Simulation summary

Task: estimate the optB88-vdW//r2SCAN+rVV10 result for MoOCl4 adsorbed on a full inhibitor layer of aniline (bound by aniline → C6H6N* + ½ H2; 2.7 per nm²) on bare tungsten(110) (surface cell area 1.48 nm²) (remark: not checked against measurements; the inhibitors move aside, over an unknown barrier).
Answer: E_ads of the molecule (negative = bound) -3.03 eV

Q: What does transition-state theory on HSE06-D3(BJ)//r2SCAN+rVV10 give for tetrakis(dimethylamido)hafnium adsorbed on a full inhibitor layer of pinacolborane (bound by HBpin + H* → BC6H12O2* + H2; 1.7 per nm²) on a-Si3N4 with 4.3 NH2/nm² and 4.3 NH/nm² (1.16 nm² surface unit cell, gas-phase pressure of 10 Pa) (remark: not checked against measurements; one patch of a glass that a learned potential made; the slab has a lower form; with estimated vibrations)?
A: The log₁₀ of the equilibrium fractional surface coverage of the undissociated molecule at 250 °C, reactions excluded is -7.5.

Task: estimate the optB88-vdW//r2SCAN+rVV10 result for the reaction Ru(tmm)(CO)3 → Ru(tmm)(CO)2* + CO* (Ru(tmm)(CO)3 = tricarbonyl(trimethylenemethane)ruthenium) at a full inhibitor layer of iodoethane (bound by EtI → C2H5* + I*; 1.7 per nm²) on TiN (100), bare (surface cell area 1.78 nm²) (remark: not checked against measurements; an unconfirmed saddle; its electronic state is in doubt).
Answer: surface reaction barrier starting from the adsorbed state 1.07 eV

Q: What does transition-state theory on rev-vdW-DF2//r2SCAN+rVV10 give for the reaction Cu(hfac)2 → C10HCuF12O4* + H* (by C-H scission; Cu(hfac)2 = bis(hexafluoroacetylacetonato)copper) on bare ruthenium(0001) (1.57 nm² surface unit cell, gas-phase pressure of 10 Pa) (remark: this method missed its lab check on sticking probabilities; crowded by its periodic images; the adsorbed molecule has a nearly broken bond)?
A: The Ea(from adsorbed state, 250 °C) in the Arrhenius rate law is 1.29 eV and the lg(k/s⁻¹) for the reaction starting from the adsorbed state, 250 °C is 1.0.

Task: estimate the HSE06-D3(BJ)//r2SCAN+rVV10 result for the reaction O-H* + Hf(NMe2)4 → O-Hf(NMe2)3* + HNMe2 (Hf(NMe2)4 = tetrakis(dimethylamido)hafnium) at a full inhibitor layer of butyl(dimethylamino)dimethylsilane (bound by SiMe2(nBu)(NMe2) + H* → SiC6H15* + C2H7N; 2.5 per nm²) on a-HfO2 with an OH site density of 6.7 sites/nm² (surface cell area 1.19 nm²) (remark: not checked against measurements; a surface atom is drawn up, over an unknown barrier; an unconfirmed saddle; one patch of a glass that a learned potential made).
Answer: TS energy relative to separated reactants 2.13 eV, surface reaction barrier starting from the adsorbed state 2.97 eV and change in transition-state energy due to the inhibitor (inhibited − uninhibited, most favorable site on each) 4.18 eV

Q: What does transition-state theory on optB88-vdW//r2SCAN+rVV10 give for MoO2Cl2 adsorbed on a full inhibitor layer of octylphosphonic acid (bound by OctPO3H2 → PC8H18O3* + ½ H2; 5.9 per nm²) on bare molybdenum(110) (1.54 nm² surface unit cell, gas-phase pressure of 10 Pa) (remark: not checked against measurements; with estimated vibrations)?
A: The log₁₀ of the equilibrium fractional surface coverage of the undissociated molecule at 400 °C, reactions excluded is -8.5.

Task: estimate the r2SCAN+rVV10 result for H2 adsorbed on a-Al2O3/O-Co(CO)2* with 7.2 OH nm⁻², formed via O-H* + CoCp(CO)2 → O-Co(CO)2* + CpH (surface cell area 1.11 nm²) (remark: one patch of a glass that a learned potential made; the slab has a lower form).
Answer: change in the cell's dipole moment on adsorption (positive if its positive end points outward) -0.01 e Å, zero-point vibrational energy correction to E_ads 0.08 eV and entropy change on adsorption (harmonic approximation, 250 °C, 1 bar) -85 J/(mol K)

Task: estimate the optB88-vdW//r2SCAN+rVV10 result for tetrakis(dimethylamido)zirconium adsorbed on a full inhibitor layer of butanethiol (bound by BuSH + OH* → C4H9S* + H2O; 3.0 per nm²) on hydroxylated ZrO2(-111) in the monoclinic phase, with 4.5 bridging OH/nm² (surface cell area 1.33 nm²) (remark: not checked against measurements).
Answer: E_ads of the molecule (negative = bound) -1.16 eV

Task: estimate the r2SCAN+rVV10 result for the reaction [C7H5O2]* + HfCl4 → Cl* + [C7H5O2]HfCl3* at a full inhibitor layer of benzoic acid (bound by PhCOOH → C7H5O2* + ½ H2; 5.4 per nm²), less one molecule per cell, on bare copper(111) (surface cell area 1.48 nm²) (remark: not checked against measurements; the top may be a constrained point on the way into the layer).
Answer: TS energy relative to separated reactants 0.64 eV

Task: estimate the transition-state theory on r2SCAN+rVV10 result for the reaction O-[C3H9Si]* + MoO2Cl2 → O-MoOCl2(O[C3H9Si])* at a full inhibitor layer of (dimethylamino)trimethylsilane (bound by SiMe3(NMe2) + H* → SiC3H9* + C2H7N; 2.8 per nm²), less one molecule per cell, on (0001) facet of wurtzite-type ZnO bearing 5.6 bridging hydroxyl (OH) groups per square nanometer (1.44 nm² surface unit cell, gas-phase pressure of 10 Pa) (remark: not checked against measurements; an unconfirmed saddle; other bonds change too; the polar slab has an unscreened field; the product can fall back, so it assumes a further step that takes 1 s; with estimated vibrations).
Answer: log10 of the site-normalised net rate (s⁻¹) at 250 °C, parallel reactions not considered -9.0, log10 of the site-normalised net rate (s⁻¹) at 400 °C, parallel reactions not considered -4.2 and log10 of the site-normalised net rate (s⁻¹) at 550 °C, parallel reactions not considered -3.3

Q: What does optB88-vdW//r2SCAN+rVV10 give for the reaction O-H* + HfCp(NMe2)3 → O-Hf(NMe2)3* + CpH (with further changes of bonds; HfCp(NMe2)3 = (cyclopentadienyl)tris(dimethylamido)hafnium) on α-cristobalite SiO2(101) surface with a single-silanol density of 4.9 nm⁻² (surface cell area 1.63 nm²) (remark: not checked against measurements; other bonds change too; the gaseous product is hardly bound there)?
A: The reaction energy to the adsorbed products, relative to the separated reactants is -1.86 eV.

Task: estimate the transition-state theory on optB88-vdW//r2SCAN+rVV10 result for the reaction CoCp2 → C10H9Co* + H* (by C-H scission, and then H2O leaves to the gas, taking the surface's OH with it; CoCp2 = bis(cyclopentadienyl)cobalt) on amorphous RuO2 film on Ru(0001) bearing 3.8 OH/nm² (model of the native oxide on Ru) (1.57 nm² surface unit cell, gas-phase pressure of 10 Pa) (remark: r2SCAN+rVV10 missed its lab check on sticking probabilities; an upper limit; crowded by its periodic images; its electronic state is in doubt; one patch of a glass that a learned potential made; the adsorbed molecule is an ion).
Answer: log10 of the site-normalised net rate (s⁻¹) at 150 °C, parallel reactions not considered -3.9, log10 of the site-normalised net rate (s⁻¹) at 250 °C, parallel reactions not considered -0.9, log10 of the site-normalised net rate (s⁻¹) at 350 °C, parallel reactions not considered 1.2 and log10 of the site-normalised net rate (s⁻¹) at 450 °C, parallel reactions not considered 2.7

Task: estimate the rev-vdW-DF2//r2SCAN+rVV10 result for H2 adsorbed on a full inhibitor layer of aniline (bound by aniline + OH* → C6H6N* + H2O; 2.7 per nm²) on amorphous MoO3 with 4.1 OH per nm² (a model of molybdenum's native oxide) (1.46 nm² cell) (remark: r2SCAN+rVV10 missed its lab check on layers' densities and losses; one patch of a glass that a learned potential made).
Answer: E_ads of the molecule (negative = bound) -0.06 eV

Task: estimate the transition-state theory on HSE06-D3(BJ)//r2SCAN+rVV10 result for the reaction Si-H* + Hf(MeCp)2Me(OMe) → Si-Me* + HfH(MeCp)2(OMe) (Hf(MeCp)2Me(OMe) = methoxo(methyl)bis(methylcyclopentadienyl)hafnium) on Si(110) surface with each topmost Si atom capped by one hydrogen atom (1.25 nm² surface unit cell, gas-phase pressure of 10 Pa) (remark: r2SCAN+rVV10 missed its lab check on sticking probabilities; with estimated vibrations).
Answer: log10 of the site-normalised net rate (s⁻¹) at 150 °C, parallel reactions not considered -18.3, log10 of the site-normalised net rate (s⁻¹) at 250 °C, parallel reactions not considered -15.2, log10 of the site-normalised net rate (s⁻¹) at 350 °C, parallel reactions not considered -13.2 and log10 of the site-normalised net rate (s⁻¹) at 450 °C, parallel reactions not considered -11.7

Task: estimate the rev-vdW-DF2//r2SCAN+rVV10 result for tetrakis(ethylmethylamido)hafnium adsorbed on Si0.5Ge0.5(100)-(2×1), with one H on each dimer atom (1.22 nm² cell) (remark: not checked against measurements; crowded by its periodic images; one random arrangement of the alloy).
Answer: E_ads of the molecule (negative = bound) -0.78 eV

Task: estimate the r2SCAN+rVV10 result for the reaction O-H* + HfCp(NMe2)3 → O-Hf(NMe2)3* + CpH (with further changes of bonds; HfCp(NMe2)3 = (cyclopentadienyl)tris(dimethylamido)hafnium) on hydroxylated rutile SnO2(110), with 4.7 terminal OH and 4.7 bridging OH per nm² (1.29 nm² cell) (remark: sensitive to the slab's thickness).
Answer: Bader charge on the reacting H atom in the transition state 0.38 e and Bader charge on the reacting Hf atom in the transition state 2.44 e

Task: estimate the r2SCAN+rVV10 result for tetrakis(dimethylamido)hafnium adsorbed on a full inhibitor layer of butanethiol (bound by BuSH → C4H9S* + H*; 3.6 per nm²), less one molecule per cell, on clean CoSi2(111) whose top three atomic planes are Si, Co and Si, in that order (surface cell area 1.10 nm²).
Answer: closest approach of the molecule's Hf to any inhibitor H atom 3.20 Å, height of the precursor Hf atom above the topmost heavy atom of the undisturbed layer 0.3 Å and net charge of the adsorbed molecule by Bader charge analysis 0.00 e

Q: What does transition-state theory on optB88-vdW//r2SCAN+rVV10 give for the reaction Ru(tmm)(CO)3 → C7H5O3Ru* + H* (by C-H scission; Ru(tmm)(CO)3 = tricarbonyl(trimethylenemethane)ruthenium) at a full inhibitor layer of acetic acid (bound by AcOH → C2H3O2* + ½ H2; 7.2 per nm²) on bare platinum(111) (1.67 nm² surface unit cell, gas-phase pressure of 10 Pa) (remark: not checked against measurements; a structure isn't fully relaxed; an inhibitor lifts off the surface, over an unknown barrier; from a constrained structure, not a true saddle; includes a rearrangement of the surface; other bonds change too; the inhibitors move aside, over an unknown barrier; with estimated vibrations)?
A: The lg(k/s⁻¹) for the reaction starting from the adsorbed state, 250 °C is -24.7.